Computed values

When an isolated pair of neutral Sn and Sb atoms (lowest electronic state found, relative to the separate atoms) is calculated with scalar-relativistic ωB97M-V (remark: not checked against measurements), the interaction energy at a separation of 0.8 Å is 729.8 eV, the interaction energy at a separation of 0.9 Å is 466.9 eV, the interaction energy at a separation of 1 Å is 296.2 eV, the interaction energy at a separation of 1.1 Å is 188.2 eV, the interaction energy at a separation of 1.2 Å is 120.7 eV and the interaction energy at a separation of 1.3 Å is 78.34 eV.
When interstitial O next to interstitial O in beta-Ga2O3 [C2/m] (charge +1, spin 1/2, about C1 symmetry, nucleus: Ga with 6 O at 1.92 to 2.08 Å, 2.94 Å from the atom with the most spin) is calculated with DD-PBE0 on HSE06 geometries (remark: this charge is never the stable one), the ⁶⁹Ga quadrupole coupling constant is -12.9 MHz and the spin density integrated over the atom's Voronoi cell is -0.002 electrons.